According to r²SCAN+SOC, As substituting for Sn (next to 4 Ag, 2 Cu and 8 Ni) in Ni8AgCu3Sn4 [P4/mmm] (1 in 8) (remark: doubtful: it includes the strain energy of another functional's geometry) has a substitution energy E_sub of 0.23 eV.

According to GGA-PBEsol, the ordered Mg0.25Hg0.75S0.75Se0.25 (11-20) surface [#160] (10.4 Å thick film) has an E_vac − E_CBM of 4.73 eV.

At the r²SCAN level, a neutral Sn vacancy in CaYPt4Sn2 [P-6m2] (32-atom cell) shows a mean radial displacement of the defect's first coordination shell (positive outward) of -0.006 Å and a maximum atomic displacement in the host lattice of 0.206 Å.

At the r²SCAN level, Br substituting for O (site 1 of 3) in Ba2YFe3O8 [P4/mmm] (12.5% Br) (remark: not the ground state) shows an average distance from the dopant site to its 2 nearest neighbors of 2.629 Å and an atomic volume change ΔΩ/Ω0 of 22.59 %.

At the r²SCAN level, the ordered Mg0.5Cd0.5S (100) surface [#115] (18.3 Å thick film) shows a theoretical energy band gap of 2.53 eV.

At the GGA-PBEsol level, SrAg2S2 [P-3m1] (remark: doubtful) shows an average high-frequency dielectric constant of 7.871 and a direction-averaged n(0) of 2.806.

According to HSE, Lu substituting for La in LaY3O6 [R3] (1 in 4) (remark: doubtful: it includes the strain energy of another functional's geometry) has a substitution energy E_sub of -0.21 eV.

According to optB86b-vdW, Au substituting for Pt (next to 5 Al and 7 Pt) in Pt5Al3 [Pbam] (1 in 20) has an electronic DOS in a window of about ±0.4 eV centered on the Fermi energy of 0.314 states/eV per atom.

At the sX-LDA level, the VTa2O6 (100) surface [#136] (9.5 Å thick film) (remark: not the ground state) shows an ionization potential of 7.04 eV.

At the HSEsol level, the Hf2N2O (100) surface [#12] (17.7 Å thick film) shows an E_vac − E_CBM of 2.61 eV.

According to GGA-PBEsol, the (100) surface of TaRuCu2 [I4/mmm] (7.3 Å film) has an electronic DOS in a window of about ±0.2 eV centered on the Fermi energy of 0.595 states/eV per atom.

According to GGA-PBEsol, the RhIr4 (110) surface [#87] (8.5 Å thick film) has an electronic DOS in a window of about ±0.2 eV centered on the Fermi energy of 1.379 states/eV per atom.